First-principles data

Task: estimate the r2SCAN result for a Ga atom (bonded to 4 O; 3.25 Å from the defect) at an O vacancy holding two H (charge +2; as one H on metal and a hydroxyl; the missing O was bonded to 2 In, 1 Ga and 1 Zn; nearest metals Zn at 2.0 Å, Ga at 2.1 Å, In at 2.6 Å, In at 2.7 Å and Ga at 3.3 Å) in a-InGaZnO4 (low density, 4.75 g/cc) (remark: such values missed their lab check; a learned potential made the glass).
Answer: ⁷¹Ga quadrupole coupling C_Q (eQV_zz/h) -17.7 MHz and electric-field-gradient (EFG) asymmetry η 0.38

Task: estimate the HSE06 on r²SCAN geometries result for a Ga atom (bonded to 4 O; 3.96 Å from the defect) at an O vacancy (charge +2; the missing O was bonded to 3 Ga; nearest metals Ga at 1.9 Å, Ga at 2.0 Å, Ga at 2.1 Å, Ga at 2.7 Å and Ga at 2.9 Å) in amorphous Ga2O3 (remark: such values missed their lab check; a learned potential made the glass).
Answer: ⁷¹Ga quadrupole coupling C_Q (eQV_zz/h) -21.0 MHz